First-principles data

| crystal | space group | system | functional | result |
|---|---|---|---|---|
| F6 Ga1 Li1 Pd1 | P$\bar{3}$1c, No. 163 | (10$\bar{1}$0) surface, outermost layer a half-occupied layer of Pd$_2$F$_4$, subsurface LiGaF$_4$ | r2SCAN | outer atoms move out from slab middle (Pd) -0.57 Å |
| Gd2 O7 Ti2 | Cmc2$_1$, No. 36 | (010) surface, outermost layer O, subsurface Gd | r2SCAN | outer atoms move out from slab middle (O) -0.04 Å |
| O19 Os4 Sr7 | C2/m, No. 12 | (001) surface, outermost layer Sr, subsurface O | r2SCAN | outer atoms move out from slab middle (Sr) -0.30 Å |
| F4 In1 V1 | C2/c, No. 15 | (100) surface, outermost layer a half-occupied layer of In, subsurface F | r2SCAN+U | outer atoms move out from slab middle (In) -0.36 Å |
| Cd1 S1 Se4 Zn4 | Imm2, No. 44 | (010) surface, outermost layer Zn, subsurface Se, Se, Zn and CdS | r2SCAN | outer atoms move out from slab middle (Zn) -0.52 Å |
| O6 Sc4 Sr1 | Cmcm, No. 63 | (100) surface, outermost layer O6 Sc4 Sr1, subsurface O6 Sc4 Sr1 | r2SCAN | outer atoms move out from slab middle (Sr) 1.07 Å |
| Au1 Ge1 Sc1 | P6$_3$mc, No. 186 | (10$\bar{1}$0) surface, outermost layer AuGe, subsurface 2 Sc | r2SCAN | outer atoms move out from slab middle (Au) -0.14 Å; outer atoms move out from slab middle (Ge) 0.04 Å |
| C15b LaMgNi$_4$ | - | (110) surface, outermost layer a half-occupied layer of Ni, subsurface LaMgNi$_2$ | r2SCAN | outer atoms move out from slab middle (Ni) -0.34 Å |
| Sb4 Te3 | R$\bar{3}$m, No. 166 | (0001) surface, outermost layer Te, subsurface Sb, Te, Sb, Te and Sb | r2SCAN+rVV10 | outer atoms move out from slab middle (Te) 0.00 Å |
| Ag2 Ni1 O4 Rh1 | P2/m, No. 10 | (11$\bar{1}$) surface, outermost layer 2 O, subsurface Ag$_2$NiRh | r2SCAN | outer atoms move out from slab middle (O) -0.11 Å |
| Ga2 Ge1 S1 | I$\bar{4}$2d, No. 122 | (001) surface, outermost layer a half-occupied layer of Ga, subsurface GeS | r2SCAN | outer atoms move out from slab middle (Ga) -1.15 Å |
| Cs3Cr2Br9 | P63/mmc | (0001) surface, ending in Cs over 3 Br | r2SCAN+U+rVV10 | outer atoms move out from slab middle (Cs) -0.14 Å |